r2SCAN run on Ta4Cr3WN4 (I4mm, tetragonal) finished: volume = 11 Å³/atom